DFT results

B3LYP-D4/C-PCM gives the third saddle point on the path by which HF cleaves the Si–N bond of the silicon nitride model compound Si(NH<sub>2</sub>)<sub>2</sub>F-NHSiH<sub>3</sub> in water (4 further explicit waters, etchant at 1 mol/L, associative path; at this point: 2 H transfers) a Si–N distance to the leaving group of 1.822 Å and an imaginary frequency (absolute value) of 1022 cm^-1.
B3LYP-D4/C-PCM gives the first intermediate in the aqueous cleavage of the Si-N bond of Si(NH2)2F-N(SiH3)2 (a cluster model of silicon nitride) by acid hydrolysis with H3O⁺ (3 further explicit waters, etchant at 1 mol/L, associative path; at this point: adduct) a Si–N distance to the leaving group of 1.736 Å, a d(Si–O) of the new bond of 1.853 Å and an entering group–reaction centre–leaving group bond angle of 93 deg.
B3LYP-D4/C-PCM predicts that the first intermediate in the aqueous cleavage of the Si-N bond of SiH2(NH2)-NHSiH3 (a cluster model of hydrogen-rich nitride or polysilazane) by HF with H3O⁺ (3 further explicit waters, etchant at 1 mol/L, its parts already together, associative path; at this point: adduct) has a Si–N distance to the leaving group of 1.743 Å, a d(Si–O) of the new bond of 1.985 Å and an entering group–reaction centre–leaving group bond angle of 87 deg.
B3LYP-D4/C-PCM gives the sixth intermediate in the aqueous cleavage of the Si-N bond of Si(NHSiH3)2(OH)-NHSiH3 (a cluster model of silicon nitride) by HF with H3PO4 (3 further explicit waters, etchant at 1 mol/L, its parts already together, associative path; at this point: adduct) a Si–N distance to the leaving group of 1.976 Å, a d(Si–F) of the new bond of 1.714 Å and an entering group–reaction centre–leaving group bond angle of 177 deg.
B3LYP-D4/C-PCM predicts that the third transition state in the aqueous cleavage of the Si-N bond of Si(NH2)2-NH in the ring Si(NH2)2NH(SiH2NH) (a cluster model of silicon nitride) by water (3 further explicit waters, in pure water, associative path; at this point: Si-N breaks and H transfer) has a Si–N distance to the leaving group of 2.147 Å and an imaginary frequency (absolute value) of 493 cm^-1.
B3LYP-D4/C-PCM predicts that the second transition state in the aqueous cleavage of the Si-N bond of SiF3-NHSiH3 (a cluster model of silicon nitride) by HF with H3O⁺ (3 further explicit waters, etchant at 1 mol/L, its parts already together, associative path; at this point: H transfer) has a Si–N distance to the leaving group of 1.782 Å and an imaginary frequency (absolute value) of 888 cm^-1.
B3LYP-D4/C-PCM gives the second transition state in the aqueous cleavage of the Si-N bond of Si(NHSiH3)2(NH2)-NHSiH3 (a cluster model of silicon nitride) by HF with H3O⁺ (3 further explicit waters, etchant at 1 mol/L, its parts already together, associative path; at this point: H transfer) a Si–N distance to the leaving group of 1.809 Å and an imaginary frequency (absolute value) of 878 cm^-1.
B3LYP-D4/C-PCM predicts that the first transition state (TS1) for breaking the Si-N bond of the Si3N4 model cluster Si(NHSiH<sub>3</sub>)(NH<sub>2</sub>)<sub>2</sub>-NHSiH<sub>3</sub> with HF<sub>2</sub>⁻(aq) (3 further explicit waters, etchant at 1 mol/L, associative path; at this point: Si-F forms) has a Si–N distance to the leaving group of 1.710 Å, an imaginary frequency (absolute value) of 95 cm^-1, a length of the forming Si–F bond of 2.419 Å and an angle of the bond being formed to the leaving-group bond of 81 deg.
ωB97X-V predicts that the gas-phase reaction MoO2Br2 + Si(NH2)4 → MoO(OSi(NH2)3)(NH2)Br2 (second reactant: a molecular model of an amino group; surface modeled: silicon nitride) (remark: the new group bends back onto the metal, which a surface may not allow) has a product Si-N distance for the bond that was broken of 3.62 Å, a Mayer bond order (MBO) of the cleaved Si–N bond in the product of 0.00, a new Mo–N bond length in the product of 1.92 Å, a Mo–N Mayer bond order in the product (new bond) of 1.27, a new Si–O bond length in the product of 1.66 Å and a Si–O Mayer bond order in the product (new bond) of 1.05.
B3LYP-D4/C-PCM predicts that the first intermediate of Si-N bond cleavage by HF<sub>2</sub>⁻ in the silicon nitride cluster model Si(NHSiH<sub>3</sub>)<sub>2</sub>(OH)-NHSiH<sub>3</sub> in aqueous solution (3 further explicit waters, etchant at 1 mol/L, associative path; at this point: adduct) has a Si–N distance to the leaving group of 1.742 Å, a d(Si–F) of the new bond of 1.783 Å and an entering group–reaction centre–leaving group bond angle of 88 deg.
B3LYP-D4/C-PCM predicts that the fifth intermediate in the aqueous cleavage of the Si-N bond of Si(NH2)3-NHSi(OH)3 (a cluster model of silicon nitride) by acid hydrolysis with H3O⁺ (3 further explicit waters, etchant at 1 mol/L, associative path; at this point: adduct) has a Si–N distance to the leaving group of 2.040 Å, a d(Si–O) of the new bond of 1.671 Å and an entering group–reaction centre–leaving group bond angle of 91 deg.
B3LYP-D4/C-PCM gives the third intermediate in the aqueous cleavage of the Si-N bond of Si(NH2)2(OH)-NHSiH3 (a cluster model of silicon nitride) by water (helped by HF) (3 further explicit waters, etchant at 1 mol/L, associative path; at this point: adduct) a Si–N distance to the leaving group of 2.027 Å.